DFT results

| crystal | space group | method | calculated band gap [eV] |
|---|---|---|---|
| ScAlN2 | P4/nmm | B1WC | 1.26 |
| ordered Ga<sub>0.2</sub>Al<sub>0.8</sub>Sb<sub>0.6</sub>As<sub>0.4</sub> | R3m, #160 | HISS+SOC | 0.60 |